At the B3LYP level, Sn$_4$S$_6$TeSe (R3m) (remark: doubtful: it includes the strain energy of another functional's geometry) shows an enthalpy of mixing ΔH$_{mix}$ from the R$\bar{3}$m end members Sn$_2$S$_3$Se and Sn$_2$S$_3$Te of 4.043 meV/atom.